We ran rev-vdW-DF2 on the reaction of adsorbed RhCl(PF₃)₂ with adsorbed Zn(C₂H₅) to form adsorbed Rh(PF₃)₂ and Zn(C₂H₅)Cl on Rh(111) (remark: this method missed its lab check; only an estimate, as no saddle converged; a reactant or product has no intact minimum) and found that its activation barrier with respect to the separately adsorbed reactants is 0.56 eV.

When the etch step (*Ge)2(*SiH)GeH + H2O(g) → (*Ge)(*SiH)GeH(OH) + *GeH (H2O breaking the Ge-Ge back bond) on Si0.5Ge0.5(100)-(2×1), with one H on each dimer atom (1.22 nm² cell) is calculated with transition-state theory on RPBE//r2SCAN+rVV10 (remark: r2SCAN+rVV10 missed its lab check on barriers; one random arrangement of the alloy), the log10(rate/s⁻¹) per free site, from the gas at 1 Torr and 25 °C is -26.3, the log10(rate/s⁻¹) per free site, from the gas at 1 Torr and 250 °C is -14.0 and the log10(rate/s⁻¹) per free site, from the gas at 1 Torr and 600 °C is -7.3.

When a Si dangling bond (backed by two Si and one O) with added H near the interface of HfO2/nitrided SiO2 on Si(001) (0.4 Å into the Si from interface 1, the upper (001) face of Si against SiO2) is calculated with HISS (remark: one site in one model; a lower structure may be missing; the same calculation in HSE06 missed its lab check), the binding energy of H relative to a free H atom (positive if bound), charge state 0 before and after binding is 3.70 eV, the binding energy Eb with respect to a free H atom (EF at the Si VBM, Eb > 0 if bound) is 3.30 eV, the binding energy referenced to a single H atom in vacuum (Fermi level midway between the Si VBM and CBM, positive for exothermic binding) is 3.70 eV and the BE relative to gas-phase atomic H (EC − EF = 0 in Si, positive = favorable binding) is 3.70 eV.

We ran r2SCAN+rVV10 on Hf₀.₅Zr₀.₅O₂:Mg (Pca2₁, 3.12% cation-site substitution, 1.56% of O sites vacant for charge balance) (on a (001) polar-phase template at -2% epitaxial strain, in its own energetically favored orientation, one Zr₁₆Hf₁₅MgO₆₃ quasirandom configuration) and found that its effective coordination number of oxygen is 3.4 and its mean bond length of oxygen atoms is 2.131 Å.

When the step along [1-10] on the (110) surface of RuAl [Pm-3m] (unreconstructed, one layer high, from the vicinal (3 3 -1) surface with terraces 8.9 Å wide, second lowest-energy edge termination in PBEsol at midway chemical potentials, whose least coordinated atom is Ru with 7 neighbours, with 0.5 fewer Al atoms per period than the crystal and its terraces would have, for the Al atom with 11 neighbours within 3.09 Å) is calculated with DFT-PBEsol, the z − z_bulk (z along the outward normal of the vicinal surface) is 0.00 Å and the mean bond strain with respect to the bulk crystal is -0.1 %.

We ran detailed balance with unit sticking on r2SCAN+rVV10//rev-vdW-DF2 on CH₃CHCH₂* on Ir(211) (remark: the same calculation in rev-vdW-DF2 missed its lab check on binding energies) and found that its log10 k_des(200 °C) in s⁻¹ is -6.4, its log10 k_des(300 °C) in s⁻¹ is -2.3 and its log10 k_des(400 °C) in s⁻¹ is 0.6.

When a Ta vacancy in a stack of monoclinic HfO2(001) between TaN(001) electrodes (in the interfacial atomic layer of the electrode at interface 1, 4 N and 1 O nearest neighbours, areal density 7.5×10¹³ cm⁻²) is calculated with DFT-HSE06 (remark: one site in one model; includes another atom's leaving its site; another form of the defect shifts it differently; includes a wider rearrangement of the stack; only its sign was checked against measurements), the electron Schottky barrier shift (positive if the effective work function rises) is -0.19 eV.

When the gas-phase dissociative ionization e⁻ + AlH3(NMe3) → AlH2(NMe3)⁺ + H + 2 e⁻ is calculated with B2GP-PLYP-D3(BJ)//ωB97X-D3(BJ) (remark: not checked against measurements), the thermochemical threshold at 0 K is 8.84 eV.

When an O atom (bonded to 2 In and 1 Ga; 3.54 Å from the defect) at interstitial H (charge -1; as H on metal; nearest metals Ga at 1.8 Å, In at 1.9 Å, In at 2.7 Å, Ga at 2.9 Å and Ga at 3.4 Å) in amorphous In-Ga-O with In:Ga = 1:2 is calculated with DFT-r2SCAN (remark: not checked against measurements; a learned potential made the glass; usually not the lowest form at this charge; without the cell's charged background, about 0.2 eV higher per unit of positive charge; with the core hole its sign may differ), the initial-state ΔBE(O 1s) vs. the O mean in the defect-free film is -0.41 eV and the O 1s binding energy shift in the initial-state approximation, relative to the same atom without the defect is -0.09 eV.

We ran r2SCAN+rVV10 on a cluster of 4 Ag atoms on a 4H-SiC(0001) surface whose top-layer Si atoms are each terminated by a single H (most stable 3D or vertical isomer) and found that its minimum Ag-Ag interatomic distance in the cluster is 2.60 Å, its minimum distance to surface H atoms is 1.94 Å, its total Bader charge of the cluster is -0.01 e, its sum of the Hirshfeld spin moments of the cluster atoms is 0.0 Bohr magnetons and its energy to detach the cluster from the support with its shape held frozen (positive if bound) is 0.97 eV.

We ran B2GP-PLYP-D3(BJ)//ωB97X-D3(BJ) on the gas-phase dissociative electron attachment e⁻ + AlMe2(OH) → AlMe2 + OH⁻ (remark: not checked against measurements) and found that its thermochemical threshold at 0 K is 3.86 eV.

When the H₂O₂ adsorption complex on clean Ti(0001) (coverage 0.84 per nm², reacted: split into 2 × OH (on Ti), 1 O-O bond opened) is calculated with RPBE (remark: the slab's magnetism is unchecked), the length of the shortest adsorbate-to-surface O-Ti bond is 2.11 Å.